Simulation summary

formula & symmetry & case & method & remark & result \\
\hline
grain boundary diffusion of Ge along the Σ7 (321)[1̄11] symmetric tilt boundary in fcc Au & - & - & DFT (PBEsol) & the same calculation in r2SCAN missed its lab check & Ge–V pair migration energy along [1̄11] (Au sites) 0.58 eV; Ge–V pair migration energy along [14̄5] (Au sites) 0.58 eV \\
amorphous phase of In-Ga-Zn-O with 10:1:1 cation stoichiometry & - & O atom (of a hydroxyl; neighbours In at 2.10 Å (which has 6 O), In at 2.20 Å (6 O), In at 2.27 Å (6 O); H at 1.037 Å; 1.04 Å from the defect) at interstitial H (charge +1; as a hydroxyl; nearest metals In at 2.5 Å, In at 2.6 Å, In at 2.8 Å, In at 2.9 Å and In at 2.9 Å) & r²SCAN ΔSCF & a learned potential made the glass; the structure isn't a minimum in HSE06; includes a lasting rearrangement of the glass; without the cell's charged background, about 0.2 eV higher per unit of positive charge & O 1s core-level shift (CLS) from the mean O binding energy in the pristine film 0.79 eV \\
AlN (wurtzite), Zn content 4.17% and Ta content 2.08% of cation sites & - & zero stress, one Al₄₅Zn₂TaN₄₈ SQS supercell, coherent switching path through the planar layered-hexagonal structure & DFT-LDA & the same calculation in r2SCAN+rVV10 missed its lab check; real films switch at far lower fields & intrinsic E_c from the steepest slope of the path (forward) 25.6 MV/cm; backward intrinsic coercive field (maximum-slope estimate from the switching path) 25.5 MV/cm \\
α-cristobalite SiO₂(101) surface with 4.9 single silanol groups per nm² & - & O atom (in a molecule with no bond to the surface; bonded to C and Si; accepting an H bond from O; one of 4 alike) of intact adsorbed Si(OEt)4, θ = 0.61 nm⁻² & HSE06 ΔSCF on r²SCAN+rVV10 geometries & its lab check passed, but had no case like this & oxygen 1s ionisation energy referred to the adsorbate-free surface's vacuum level after calibration against a single measured line 538.28 eV; binding energy offset of the oxygen 1s photoemission peak from the substrate's own peak 0.33 eV \\
lone Al ad-atom on Pd(111) & - & - & DFT (PBEsol) & the same calculation in r2SCAN+rVV10 missed its lab check on barriers & hopping barrier along the easiest diffusion direction 0.175 eV \\
clean W(110) surface & - & reacted hexafluorobutadiene (split into 3 × F (on W) and C4F3 (on W)), θ = 0.88 nm⁻² & r²SCAN on r²SCAN+rVV10 geometries & other products may be lower & work function after adsorption 5.49 eV \\
MoSi2 & I4/mmm & free-standing 2.96 nm thick (101) film, 30 atomic layers, both faces Si-terminated and cut 0.99 Å above the next Mo layer, 300 K, current along [1-1-1] & RPBE on rescaled r²SCAN geometries & not checked against measurements & Sharvin conductance per unit width 8.63 G₀/nm; ballistic conductance normalised to cross-sectional area 0.224 ×10¹⁵ S/m²; specific ballistic conductance (G/A) divided by its bulk value 1.54; conductivity relative to bulk at the same constant relaxation time 0.852 \\
gallium nitride & - & Ga_N center, charge +3, spin 1/2, about Cs symmetry, nucleus: Ga with 2 N at 2.13 Å and 3 Ga at 2.38 to 2.39 Å, part of the defect and with the most spin & DD-PBE0 on HSE06 geometries & this charge is never the stable one & Voronoi spin population of the atom 0.320 electrons \\
amorphous In-Ga-Zn oxide (In:Ga:Zn = 2:2:1) & - & Zn atom (bonded to 4 O; 3.98 Å from the defect) at interstitial H (charge +1; as a hydroxyl; nearest metals Ga at 2.5 Å, In at 2.7 Å, Ga at 2.8 Å, Zn at 2.8 Å and In at 2.9 Å) & r2SCAN meta-GGA & not checked against measurements; a learned potential made the glass; without the cell's charged background, about 0.2 eV higher per unit of positive charge; with the core hole its sign may differ & initial-state Zn 1s core-level shift (CLS) from the mean Zn binding energy in the defect-free film -0.29 eV; initial-state Zn 1s core-level binding energy shift relative to the same atom in the defect-free structure 0.09 eV \\
loss of H⁺ from [GaCl(H₂O)₅]²⁺ to form [GaCl(OH)(H₂O)₄]⁺ in aqueous solution & - & - & PBE0-D3(BJ)/SMD//B3LYP-D4 with no outer waters and a literature proton hydration energy & the same calculation in ωB97M-V/SMD missed its lab check; the method's mean absolute error on like measurements is 4.1 log units & pK_a at 25 °C 0.1 \\
Pca2_1 Hf₀.₅Zr₀.₅O₂ (011) slab in vacuum (8 cation layers) & - & polar axis along c, alternating Hf and Zr planes, 1 NH₃ adsorbed per 37 Å² surface cell on each side & r²SCAN+rVV10 & not checked against measurements; it may have no barrier to the lower form; only metastable & vertical distance from cation layer 1 to cation layer 2, counted from the surface with positive bound charge 1.440 Å; vertical distance from cation layer 2 to cation layer 3, counted from the surface with positive bound charge 1.991 Å; vertical distance from cation layer 3 to cation layer 4, counted from the surface with positive bound charge 1.709 Å; vertical distance from cation layer 4 to cation layer 5, counted from the surface with positive bound charge 1.908 Å; vertical distance from cation layer 5 to cation layer 6, counted from the surface with positive bound charge 1.669 Å; vertical distance from cation layer 6 to cation layer 7, counted from the surface with positive bound charge 1.938 Å \\
surface reaction Cp_ad → cyclo[CCHCHCHCH]_ad + H_ad on CoSi(100) terminated by Co and Si & - & - & optB88-vdW//rev-vdW-DF2 & the same calculation in rev-vdW-DF2 missed its lab check; the barrier may be too low, as DFT didn't follow the whole path & forward barrier E_a,fwd, referenced to the adsorbed reactant 1.32 eV \\
hydroxylated monoclinic ZrO2(-111), with 4.5 bridging OH per nm² & - & reaction O-H* + HfCl4 → O-HfCl3* + HCl at a full inhibitor layer of butanethiol (bound by BuSH + OH* → C4H9S* + H2O; 3.0 per nm²), 1.33 nm² cell, gas at 10 Pa & transition-state theory on ωB97M-V//r²SCAN+rVV10 & not checked against measurements; from a constrained structure, not a true saddle; the products lie above the transition state; with estimated vibrations & Arrhenius activation energy for reaction from the adsorbed state (250 °C) 1.28 eV; log10 of the forward rate constant from the adsorbed state (s⁻¹) at 250 °C 0.8; log10 of the reaction probability per impingement at T = 250 °C 0.0 \\
water-induced Si–Br bond scission in the Si(SiH₃)₃–Br cluster model of post-halogen-etch Si in aqueous media & - & neat H₂O, associative path, 3 added explicit H₂O & B3LYP-D4/C-PCM & this method missed its lab check; rough, as its top isn't a saddle & Gibbs free energy at 25 °C of the upper point relative to the lower point (points taken from the ωB97M-V barrier) 30.8 kJ/mol \\
aqueous half-reaction [RuF2(OH)3(H2O)]⁻ + e⁻ ⇌ [RuF2(OH)3(H2O)]²⁻ & - & - & r²SCAN-D4/SMD//B3LYP-D4 with no outer waters and a literature proton hydration energy & the same calculation in ωB97M-V/SMD missed its lab check; the method's mean absolute error on like measurements is 0.26 V & standard reduction potential E° versus the standard hydrogen electrode -0.97 V \\
Pca2₁ ZrO₂ with 3.12% Ca on cation sites, compensated by vacancies on 1.56% of O sites & - & unstressed, one Zr₃₁CaO₆₃ SQS, uniform polarization inversion, polar → tetragonal → reversed polar & r2SCAN meta-GGA & the same calculation in r2SCAN+rVV10 missed its lab check; real films switch at far lower fields & intrinsic E_c from the steepest slope of the path (forward) 7.7 MV/cm; backward intrinsic coercive field (maximum-slope estimate from the switching path) 5.8 MV/cm \\
a shorted capacitor of tetragonal (P4mm) KNbO3 (001) between LaO-ended LaNiO3(001) electrodes & - & 17 cation planes thick, ending in NbO2, cubic perovskite LaNiO3 strained to fit the film, abrupt single-domain model & LDA on r²SCAN+rVV10 geometries & the same calculation in HSE06 missed its lab check; sensitive to the k-mesh; carriers spilled into the film in r2SCAN+rVV10, so barriers and fields reflect a pinned band edge, not the interface; rough, as the potential in the film isn't linear & electron SBH at the interface on the tail side of the polarization vector -0.36 eV; electron injection barrier at the electrode to which the polarization points -0.41 eV; p-type SBH (polarization away from the interface) 1.87 eV; hole barrier height for polarization directed toward the interface 1.92 eV \\
I2* → 2 I* on Al/Ir-terminated IrAl(110) & - & - & RPBE//rev-vdW-DF2 & no saddle, as the path falls straight to the products; a reactant or product has no intact minimum & highest energy on the proposed pathway, relative to the vapour-phase reactant -0.57 eV \\
a shorted capacitor of tetragonal (P4mm) BaTiO3 (001) between Ru-ended RuAl(001) electrodes & - & 16 cation planes thick, ending in TiO2 below and BaO above, CsCl-type RuAl strained to fit the film, abrupt single-domain model, polarized away from the top interface & spin-polarized r²SCAN+rVV10 on geometries relaxed without spin & the same calculation in HSE06 missed its lab check; the electrode is strained by up to 5.9%; carriers spilled into the film in r2SCAN+rVV10, so barriers and fields reflect a pinned band edge, not the interface & electron SBH at the interface on the tail side of the polarization vector -0.12 eV; electron injection barrier at the electrode to which the polarization points -0.05 eV; p-type SBH (polarization away from the interface) 2.35 eV; hole barrier height for polarization directed toward the interface 2.27 eV \\
cubic indium oxide & - & nearest-neighbor V_O–V_O pair, spin magnetic moments of 1 and 0 μB in charge states +3 and +2, respectively, metastable in charge state +3 & r2SCAN meta-GGA & one charge is never the lowest (negative U); the pair isn't bound at some charges; such barriers missed their lab check, and real ones can be far lower & ΔE_b for e⁻ capture (Marcus), initial charge state +3 0.14 eV \\
amorphous InGaZnO4 & - & O atom (bonded to 3 In and 1 Zn; 2.49 Å from the defect) at an O vacancy (charge +2; the missing O was bonded to 3 In and 1 Zn; nearest metals In at 2.2 Å, Zn at 2.3 Å, In at 2.4 Å, In at 2.6 Å and Ga at 3.1 Å) & LAK on r²SCAN geometries & such values missed their lab check; a learned potential made the glass & C_Q (e²qQ/h) of ¹⁷O 2.76 MHz \\
Pnma Rh2Si(010) with one adsorbed F atom per cell & - & surface unit cell of area 80 Å² & PBEsol + Boltzmann transport & the same calculation in r2SCAN missed its lab check on pure metals; a wider cell would probably scatter more & diffuse scattering fraction 1 - p (0 for specular scattering) 0.622; resistivity size-effect coefficient per surface, Δρ × t, thick-film limit, average over current directions 14.14 μΩ cm nm; excess resistivity × film thickness per surface, thick-film limit, for current flow along [100] 19.10 μΩ cm nm; excess resistivity × film thickness per surface, thick-film limit, for current flow along [001] 9.20 μΩ cm nm; σ_d (diffuse scattering, per defect) 15.2 Å²; excess ρ·t over the clean surface for a normalized defect density of 1 nm⁻² 3.44 μΩ cm nm \\
GaN (wurtzite), Ca content 4.17% and Ta content 2.08% of cation sites & - & zero pressure, one Ga₄₅Ca₂TaN₄₈ SQS & r2SCAN meta-GGA & not checked against measurements & static dielectric constant perpendicular to c at fixed strain 10.00; clamped static relative permittivity along the c axis 11.18 \\
PF₃ adsorbed on Mo(110) with an N precoverage of 4.6 nm⁻² & - & in-plane cell area 1.75 nm² & optB88-vdW//rev-vdW-DF2 & the same calculation in rev-vdW-DF2 missed its lab check on clean surfaces; the search may have missed a lower arrangement of the layer & chemisorption or physisorption energy (negative if bound) -1.59 eV \\
Ti(0001) with 0.8 I/nm² on the terrace & - & etch step *TiI + *I → TiI2(g) (the Ti is an adatom, and takes I from the terrace), surface area of 1.19 nm² per cell & rev-vdW-DF2//r²SCAN+rVV10 & not checked against measurements; its electronic state is in doubt; r2SCAN+rVV10's magnetism here may be an artefact; the saddle may be that of another motion & activation energy barrier 0.07 eV; activation energy of the reverse reaction, measured from the adsorbed products 0.08 eV \\
elementary step SiCl₃CH₃* → SiCl₂CH₃* + Cl* at the Ni/Si-terminated (111) surface of NiSi & - & - & optB88-vdW//rev-vdW-DF2 & the same calculation in rev-vdW-DF2 missed its lab check & forward barrier E_a,fwd, referenced to the adsorbed reactant 0.64 eV; E_TS − E(gas-phase reactant) 0.08 eV \\
5-fold site of α-AlF₃(011̄2) & - & ligand transfer F* + AlCl(CH3)2 → CH3* + AlFCl(CH3), which hands CH3 to a top Al atom (originally bonded to 5 F), surface area of 1.92 nm² per cell & transition-state theory on RPBE//r²SCAN+rVV10 & r2SCAN+rVV10 missed its lab check on barriers; a higher saddle may lie on the way; the products lie above the transition state; the saddle may be that of another motion & log10 of the unimolecular rate constant in s⁻¹ at 150 °C, adsorbed state to transition state -1.8; log10 of the unimolecular rate constant in s⁻¹ at 250 °C, adsorbed state to transition state 0.7; log10 of the unimolecular rate constant in s⁻¹ at 350 °C, adsorbed state to transition state 2.4 \\
Pca2_1 HfO₂ (101) slab in vacuum (8 cation layers) & - & c as the polar axis, uptake of 1 HF per surface in a 36 Å² cell & r²SCAN+rVV10 & not checked against measurements & average bond length in cation layer 7 from the positive polar surface 2.105 Å; average bond length in cation layer 8 from the positive polar surface 2.065 Å \\
aqueous cleavage of the Si-O bond of Si-OH at a corner of the cage Si4O6, whose other corners bear H (a cluster model of SiO2) by HF with H3O⁺ & - & 3 additional explicit water molecules, 1 M preassociated etchant, associative pathway & B3LYP-D4/C-PCM & this method missed its lab check & Gibbs free energy at 25 °C of the upper point relative to the lower point (points taken from the ωB97M-V barrier) 43.8 kJ/mol \\
CH3CHCHC adsorbed on Si-terminated Mo3Si(110) & - & - & rev-vdW-DF2 & this method missed its lab check & ΔE_form (ref. CH₄(g) and H₂(g)) 3.46 eV \\
γ-TiAl(110) (Al-terminated) with an atomic F adlayer & - & in-plane cell area 1.37 nm² & rev-vdW-DF2 & - & work function at an adsorbate density of 0.7 nm⁻² 4.32 eV; q_Bader per adsorbate (average, 0.7 nm⁻²) -1.00 e; work function at an adsorbate density of 11.0 nm⁻² 4.60 eV; q_Bader per adsorbate (average, 11.0 nm⁻²) -0.92 e \\
amorphous phase of In-Ga-Zn-O with 4:1:1 cation stoichiometry & - & In atom (bonded to 5 O; 2.62 Å from the defect) at interstitial H (charge +1; as a hydroxyl; nearest metals Zn at 2.4 Å, In at 2.5 Å, In at 2.6 Å, In at 2.7 Å and In at 2.7 Å) & HSE06 on r²SCAN geometries & such values missed their lab check, which had only other elements; a learned potential made the glass; the sign means little, as η is near 1 & C_Q(¹¹⁵In) 205 MHz \\